cubic CeMnNi4 in F-43m, No. 216, Er_{Ce}, 1 out of 4 | TM | electronic density of states near the Fermi level (within about 0.4 eV): 0.964 states/eV per atom | spin polarization near the Fermi level: -41.86 % | net μ_spin per cell: 22.95 Bohr magnetons | max. atomic spin moment ms: 3.827 Bohr magnetons
monoclinic ordered Mg0.5Cd0.25Zn0.25Se(010) surface in Cm, No. 8, slab thickness = 10.4 Å | DFT (LDA) | E_vac − E_VBM: 6.22 eV
trigonal Na2RuF6 in P-31m, No. 162, Rb_{Na}, 1 out of 6 | DFT-r2SCAN | electronic density of states near the Fermi level (within about 0.4 eV): 0.159 states/eV per atom | spin polarization near the Fermi level: -99.91 % | net μ_spin per cell: 6 Bohr magnetons | max. atomic spin moment ms: 1.332 Bohr magnetons
rhombohedral HfZrSnS6 in R3, No. 146, 2D sheet, thickness of 3 layers | rVV10 | cleaving energy: 0.37 J m-2
SrLa4Pt4, film, in (100) orientation,, thickness: approx. 10 Å, indexing: ordered cell | rVV10 | workfunction: 3.34 eV
MoRu3Ge4 in R3 | PET-OMAD-S (machine-learned potential) | G_VRH: 86.93 GPa | VRH Young's modulus: 224.9 GPa | highest zone-center phonon frequency of the computed cell: 301.4 cm⁻¹ | energy relative to the composition-weighted average of RuGe and MoGe in their P213 forms: 25.82 meV per atom | Voigt-Reuss-Hill Poisson ratio ν_VRH: 0.293 | polycrystalline P-wave velocity: 5.455 km/s
cubic VIrCoGa in F-43m, No. 216, Au_{Co}, 1 out of 8 | DFT-PBEsol | substitution energy: 1.55 eV
orthorhombic La3IrO7 in Cmcm, No. 63 | AM05 | electronic density of states near the Fermi level (within about 0.4 eV): 0.407 states/eV per atom | spin polarization near the Fermi level: -39.01 % | max. atomic spin moment ms: 1.061 Bohr magnetons
trigonal Ac2S2Te in P-3m1, No. 164 | r2SCAN+D4 | average volume per atom: 33.2 Å^3/atom
orthorhombic BaScAuTe3(110) surface in Cmcm, No. 63, slab thickness = 4.2 Å | DFT-PBEsol (remark: doubtful: the cells may differ in a second way, such as a distortion that only some of them made, so their differences needn't come from the stated change) | E_vac − E_VBM: 4.45 eV
trigonal Co2BiO6 in P-31m, No. 162 | PET-OMat-S (machine-learned potential) | G_VRH: 72.29 GPa | VRH Young's modulus: 181.4 GPa | C11: 257.1 GPa | C12: 101.2 GPa | C13: 75.29 GPa | C33: 146.0 GPa
rhombohedral Ta5Nb2Ni6 in R-3m, No. 166 | DFT-HSE06 | theoretical energy gap: 0.00 eV
hexagonal Nb2IrAl3(10-10) surface in P63/mmc, No. 194, slab thickness = 4.5 Å | DFT-r2SCAN | surface energy per unit area: 2.09 J m-2
tetragonal ordered Sn0.2Ge0.8 in I41/a, No. 88, Ga_{Sn}, 1 out of 6 | DFT-PBEsol | electronic density of states near the Fermi level (within about 0.4 eV): 0.147 states/eV per atom
rhombohedral V3Ru2Ga2(10-11) surface in R-3m, No. 166, slab thickness = 3.6 Å | DFT-r2SCAN | workfunction: 4.78 eV
K3WS4 in I-43m | DFT-HSE06 | electronic density of states near the Fermi level (within about 0.2 eV): 0.589 states/eV per atom
Th3P4-type Zr3N4 | DFT-HSE06 | theoretical maximum gap around the Fermi energy: 1.558 eV | theoretical energy separation between the highest filled and lowest empty states: 1.558 eV [experimental value: band gap = 1.6 eV (cubic (c-Zr3N4))]
tau-MnAl | DFT-r2SCAN | cell length a: 2.722 angstrom | c-axis lattice parameter: 3.617 angstrom [experimental value: a = 2.77, c = 3.54 Å (τ, tetragonally distorted CsCl type)]
monoclinic CrRh2Te4(110) surface in C2/m, No. 12, slab thickness = 7.5 Å | DFT-PBEsol | magnetic moment per atom: 0.46 μB/atom
trigonal Cd2OS in P3m1, No. 156, neutral V_{Cd} (next to 3 O and 1 S), 36-atom host supercell | DFT (LDA) (remark: doubtful) | net μ_spin per cell: 0.002 Bohr magnetons
AgGaTe2 in R3m, (11-20) surface, 11.1 Å film | DFT-HSE06 | theoretical Eg (direct): 0.887 eV [experimental value: bulk AgGaTe2 (chalcopyrite, I-42d): band gap = 1.32 eV (direct)]
rhombohedral BaSrLa2CoTe2O12 in R3, No. 146 | DFT-HSE06 | isotropic aggregate VS: 2.845 km/s | θD^el: 397.3 K
monoclinic YScC3N6 in Cm, No. 8 | BLYP | average volume per atom: 12.6 Å^3/atom
hexagonal ZrSe2 in P63mc, No. 186, 2D sheet, thickness of 3 layers | r2SCAN+D3(BJ) | electron effective mass m*: 0.40 m_e